Computed values

## Ti3Co2Cu [P-3m1]
DFT-LDA results
remark: doubtful: it includes the strain energy of another functional's geometry
enthalpy of formation: -0.27 eV/atom

## rhombohedral Ca2OS [R-3m]
optB88-vdW results
enthalpy of formation: -2.93 eV/atom

## monoclinic Y6N3S2O [C2/m]
DFT-LDA results
remark: doubtful: it includes the strain energy of another functional's geometry
enthalpy of formation: -2.32 eV/atom

## Ga2Al2PAs3 [Pmm2]
DFT (PBEsol) results
enthalpy of formation: -0.40 eV/atom